First-principles data

| crystal | space group | system | functional | remark | result |
|---|---|---|---|---|---|
| lead tetroxide | Pbam | Ir incorporated on the Pb sublattice (site 1 of 2), 1 out of 12 | r2SCAN+rVV10 | - | net magnetic moment of the simulation cell (spin only) 1 Bohr magnetons; highest spin moment of any atom 0.493 Bohr magnetons |
| zinc-blende Si0.5Ge0.5 | - | Nb incorporated on the Si sublattice, 1 out of 27 | DFT-HSE06 | - | net magnetic moment of the simulation cell (spin only) 1 Bohr magnetons; highest spin moment of any atom 0.651 Bohr magnetons |
| barium indate | P4/mmm | Ge incorporated on the In sublattice, 25% Ge doping | DFT-r2SCAN | doubtful | net magnetic moment of the simulation cell (spin only) 0.375 Bohr magnetons; highest spin moment of any atom 0.033 Bohr magnetons |
| Ga2BP3 | P3m1 | neutral B monovacancy (site 2 of 2), 48-atom simulation cell | DFT-r2SCAN | doubtful: the moment doesn't fit the electron count, so bands are partly filled on this k-mesh | net magnetic moment of the simulation cell (spin only) 0.556 Bohr magnetons; highest spin moment of any atom 0.067 Bohr magnetons |
| ε-iron monosilicide | P213 | Ni incorporated on the Fe sublattice, 1 out of 16 | DFT-r2SCAN | doubtful: the moment doesn't fit the electron count, so bands are partly filled on this k-mesh | net magnetic moment of the simulation cell (spin only) 15.56 Bohr magnetons; highest spin moment of any atom 1.438 Bohr magnetons |
| AgAlS2 | P3m1 | Sn substituting for S (4-fold site), 1 in 18 | r2SCAN+D3(BJ)-ATM | - | net magnetic moment of the simulation cell (spin only) 2 Bohr magnetons; highest spin moment of any atom 0.380 Bohr magnetons |
| Tl6SI4 | P4/mnc | neutral Tl monovacancy (site 1 of 2), 44-atom simulation cell | DFT-HSE06 | doubtful | net magnetic moment of the simulation cell (spin only) 1 Bohr magnetons |
| ordered HfS1.6Se0.4 | - | neutral Se monovacancy in a sheet, 30-atom simulation cell | r2SCAN+D3(BJ) | doubtful: the moment doesn't fit the electron count, so bands are partly filled on this k-mesh | net magnetic moment of the simulation cell (spin only) 0.667 Bohr magnetons; highest spin moment of any atom 0.197 Bohr magnetons |
| rock-salt tin(II) selenide | Fm-3m | Hf incorporated on the Sn sublattice, 3.7% Hf doping | DFT-PBEsol | doubtful | net magnetic moment of the simulation cell (spin only) 0.363 Bohr magnetons; highest spin moment of any atom 0.025 Bohr magnetons |
| Mg2Zn3S2Te3 | Cm | neutral Zn vacancy (site 2 of 3), 30-atom cell | BEEF-vdW | doubtful: the moment doesn't fit the electron count, so bands are partly filled on this k-mesh | net magnetic moment of the simulation cell (spin only) 0.714 Bohr magnetons; highest spin moment of any atom 0.085 Bohr magnetons |
| cesium monouranate | Cmmm | neutral U monovacancy, 28-atom simulation cell | DFT-PBEsol | - | net magnetic moment of the simulation cell (spin only) 6 Bohr magnetons |
| K2BaThS4 | P2/m | neutral Ba monovacancy, 32-atom simulation cell | r2SCAN+rVV10 | - | net magnetic moment of the simulation cell (spin only) 2 Bohr magnetons; highest spin moment of any atom 0.290 Bohr magnetons |
| Ca2MnSe3 | Cmcm | Cu incorporated on the Mn sublattice, 1 out of 6 | DFT-r2SCAN | - | net magnetic moment of the simulation cell (spin only) 24 Bohr magnetons; highest spin moment of any atom 4.258 Bohr magnetons |
| Rb4RhO5 | I4 | N incorporated on the O sublattice (site 1 of 2), 1 out of 15 | DFT-r2SCAN | - | net magnetic moment of the simulation cell (spin only) 6 Bohr magnetons; highest spin moment of any atom 1.250 Bohr magnetons |
| NiRhF6 | R-3 | neutral F interstitial, 32-atom simulation cell | DFT-r2SCAN | - | net magnetic moment of the simulation cell (spin only) 11 Bohr magnetons; highest spin moment of any atom 1.802 Bohr magnetons |
| Ga2Te5 | I4/m | Ta substituting for Ga, 1 in 8 | WC | doubtful: the moment doesn't fit the electron count, so bands are partly filled on this k-mesh | net magnetic moment of the simulation cell (spin only) 1.858 Bohr magnetons; highest spin moment of any atom 0.923 Bohr magnetons |
| BaSr2AlO4F | I4/mcm | Bi incorporated on the Sr sublattice, 1 out of 8 | DFT-r2SCAN | - | net magnetic moment of the simulation cell (spin only) 1 Bohr magnetons; highest spin moment of any atom 0.211 Bohr magnetons |
| BaMgBiH | P3m1 | neutral H monovacancy, 32-atom simulation cell | r2SCAN+rVV10 | - | net magnetic moment of the simulation cell (spin only) 1 Bohr magnetons; highest spin moment of any atom 0.115 Bohr magnetons |
| chalcopyrite AgInS2 | I-42d | Ti substituting for In, 1 in 10 | PBEsol+SOC | doubtful: the moment doesn't fit the electron count, so bands are partly filled on this k-mesh | net magnetic moment of the simulation cell (spin only) 0.750 Bohr magnetons; highest spin moment of any atom 0.572 Bohr magnetons; highest atom-resolved orbital moment m_L in absolute value 0.023 Bohr magnetons |
| ordered W0.75Mo0.25SSe0.5Te0.5 | P3m1 | As incorporated on the S sublattice (site 4 of 4), 1 out of 16 | HSE06+D3(BJ) | doubtful | net magnetic moment of the simulation cell (spin only) 0.500 Bohr magnetons; highest spin moment of any atom 0.094 Bohr magnetons |
| MgVO3 | Cmcm | In incorporated on the Mg sublattice, 1 out of 6 | WC | - | net magnetic moment of the simulation cell (spin only) 6.952 Bohr magnetons; highest spin moment of any atom 1.101 Bohr magnetons |
| ordered Cs0.5Rb0.5Br0.5I0.5 | P4/mmm | S incorporated on the Br sublattice, 1 out of 8 | LAK | - | net magnetic moment of the simulation cell (spin only) 1 Bohr magnetons; highest spin moment of any atom 0.527 Bohr magnetons |
| Ba4HfO6 | R-3c | La incorporated on the Ba sublattice (6-fold site), 1 out of 16 | DD-RSH-CAM | doubtful | net magnetic moment of the simulation cell (spin only) 1 Bohr magnetons |
| Mg2AgGaS4 | I-42m | P incorporated on the S sublattice, 1 out of 16 | HLE17 | - | net magnetic moment of the simulation cell (spin only) 0.993 Bohr magnetons; highest spin moment of any atom 0.353 Bohr magnetons |